nickel monoaluminide (Pm$\bar{3}$m), self-supporting film (orientation (111), thickness 0.74 nm), 9 atomic layers, Al-terminated on both sides, ordered Cl adlayer of 7.1 atoms/nm² on the top surface / RPBE on rescaled r2SCAN geometries (remark: this method missed its lab check on elements' work functions) / average work function of the top and bottom surfaces 5.13 eV
iridium (Fm$\bar{3}$m), self-supporting film (orientation (110), thickness 0.41 nm), 3 monolayers / RPBE on rescaled r2SCAN geometries (remark: this method missed its lab check on elements' work functions) / WF 4.65 eV